monoclinic Ba5Sr5Mg2 [C2/m] by DFT (r2SCAN) → shortest Sr–Mg distance 3.62 Å, shortest Ba–Mg distance 3.88 Å, shortest Ba–Sr distance 3.97 Å, Sr–Sr nearest-neighbor distance 4.35 Å
tetragonal Cr3CoIr4 [I4/mmm] by DFT (r2SCAN) → shortest Co–Ir distance 2.61 Å, shortest Cr–Ir distance 2.61 Å
orthorhombic LaZnAl [Imm2] by DFT (r2SCAN) → shortest Zn–Al distance 2.64 Å, shortest La–Al distance 3.16 Å, shortest La–Zn distance 3.18 Å
orthorhombic BaCu2As4 [Fddd] by DFT (r2SCAN) → shortest Cu–As distance 2.39 Å, shortest Ba–As distance 3.41 Å
FrEuSb [P4/nmm] by r2SCAN+rVV10 → shortest Eu–Sb distance 3.26 Å, shortest Fr–Sb distance 3.92 Å
tetragonal ZnAl5 [P4/mmm] by DFT (r2SCAN) → shortest Zn–Al distance 2.77 Å, Al–Al nearest-neighbor distance 2.81 Å
orthorhombic Ba3Rh3In [Cmcm] by DFT (r2SCAN) → Rh–Rh nearest-neighbor distance 2.69 Å, shortest Rh–In distance 2.72 Å, shortest Ba–Rh distance 3.07 Å
monoclinic C3H2N2O3 [P21/c] by r2SCAN+rVV10 → shortest H–N distance 1.03 Å, shortest C–O distance 1.21 Å